Simulation summary

[r2SCAN+D3(BJ)] 1T-TiSe2 (space group P-3m1), +3.6% uniaxial strain along [11-20]: mean transverse strain = -0.914 %
[DFT-r2SCAN] ordered AlP0.25As0.5Sb0.25 (space group R3m), +2% axial strain in the [0001] direction: mean transverse strain = -0.382 %